Simulation summary

Ca7Ni13 (Cmcm, No. 63) was studied in DFT (r2SCAN), where its bulk modulus equals 89 GPa.
CuFe2GeC2O4F12 (C2/c, No. 15) was studied in r²SCAN+rVV10, where its gain of a non-collinear order over the lowest collinear one equals 8.1 meV per magnetic atom, its gain of a non-collinear order with the crystal held equals 7.4 meV per magnetic atom, its gain of a non-coplanar order over the lowest flat or collinear one equals 0.0 meV per magnetic atom, its gain of the lowest order found, collinear or not, over the try's own equals 8.1 meV per magnetic atom, its angle between the nearest spins that lie on no one line equals 127 ° and its net moment per magnetic atom with spins free to turn equals 1.36 μB.
Within DFT (r2SCAN), the (100) surface of Ag12Au17 (I-43m) is found to have a work function of 4.66 eV.
NaRhF4 (Pnna, No. 52) was studied in DFT (r2SCAN), where its energy of formation equals -2.20 eV/atom.
Within r²SCAN+rVV10, Ag2TaXeF11 (P1, No. 1) is found to have a theoretical band gap of 0.97 eV.
Within r²SCAN+rVV10, LiTlBr4 (I-4) is found to have a net moment of 0.00 μB/atom.
Ti2Mn4SnGe (P4/mmm) was studied in DFT-PBEsol, where its bulk modulus equals 199 GPa.
LaCo2AlO5 (P21, No. 4) was studied in hybrid DFT (HSE06), where its largest atomic moment equals 2.51 μB, its magnetisation equals 0.00 T and its lead of parallel spins over the best other order equals -31 meV per magnetic atom.